{"formula": "α-cristobalite SiO2(101) with 4.9 single silanols per nm²", "case": "band of the O-C stretch of CH3 bonded to O (the 2nd highest in wavenumber of 3 such; one mode per cell) at the reacting site before the step O-Hf(OMe)3* + H2S → O-Hf(OMe)2(SH)* + MeOH (earlier: Hf(OMe)4 monomer binds at O-H and loses OMe as MeOH), 1.6 nm² cell", "xc": "PBEsol", "mean length of the stretching bonds [Å]": 1.413}